[DFT (r2SCAN)] TiRuO4 (Cmmm): equilibrium crystal shape (ECS) elongation = 1.39, equilibrium crystal shape (ECS) flatness = 1.27, surface area fraction of the dominant form on the equilibrium crystal shape = 34 %, average surface energy of the equilibrium crystal shape = 1.21 J/m², 5 nm particle formation energy = -2.088 eV/atom
[DFT (r2SCAN)] orthorhombic MoAlSi (Fdd2, #43): shear modulus = 126 GPa, E = 310 GPa
[DFT (r2SCAN)] TiNi12Zn3 (Im-3m): mean atomic volume = 11.1 Å³/atom
[r²SCAN+rVV10] trigonal K2TeO3 (P-3, #147): self-trapping energy for holes = 0.55 eV, energy of the self-trapped hole level above the valence band maximum = 1.70 eV